Computed values

Crystal; Symmetry; Case; Functional; Remark; Result
HfZrCS; P3̄m1; neutral native C interstitial (Cᵢ), 32-atom supercell, elemental reference states; HSE06 hybrid DFT; doubtful: it includes the strain energy of another functional's geometry; formation energy 3.02 eV
Y₃NiIn₂Ga₃; P31m; -; DFT (PBEsol); -; density of states within about 0.4 eV of the Fermi level 0.406 states/eV per atom
Cr₂TiHf₂N₅; R3̄m; neutral vacant Ti site (Vac(Ti)), 40 atoms per supercell; HSE06 hybrid DFT; doubtful; net spin moment of the cell 22 μB
V₃Cr₅; Cmmm; neutral vacant Cr site (Va(Cr)) (site 3 of 3), 32 atoms per supercell; N12; -; density of states within about 0.4 eV of the Fermi level 0.944 states/eV per atom
YNi4Sn6; I-42m; (001) surface, 9.3 Å film; HSE06 hybrid DFT; -; density of states within about 0.2 eV of the Fermi level 0.419 states/eV per atom
LiMgBN2; I-4m2; (100) surface, 3.8 Å film; DFT-LDA; -; calculated band gap 2.52 eV
CaLa5S8; I-4; Gd substituting for La (site 1 of 2), 1 in 10; DFT (PBEsol); -; substitution energy 0.18 eV
ordered PbSe₀.₆Te₀.₄(010); Immm; film 12.5 angstroms in thickness; DFT-LDA; doubtful: it includes the strain energy of another functional's geometry; surface energy 0.25 J/m²